First-principles data

Formula & Symmetry & System & Method & Remark & Substitution energy [eV] \\
\hline
ordered In$_{0.375}$Al$_{0.625}$P & No. 8 & antimony substitutional on phosphorus (Sb$_\text{P}$) (site 8 of 8), 1 out of 16 & PW91 & doubtful: it includes the strain energy of another functional's geometry & 1.16 \\
ordered Na$_{0.5}$Li$_{0.5}$NbO$_3$ & No. 146 & zinc substitutional on lithium (Zn$_\text{Li}$), 1 out of 4 & GGA-PBE & doubtful: it includes the strain energy of another functional's geometry & 2.66 \\
Mg2PtO4 & Imma & Sb substituting for Mg (4-fold site), 1 in 8 & LDA & doubtful & 4.81 \\
ScSbSeTe2 & R3m & I substituting for Te (next to 3 Sc), 1 in 14 & PET-OMAD-S (machine-learned potential) & doubtful: it includes the strain energy of another functional's geometry & -0.68 \\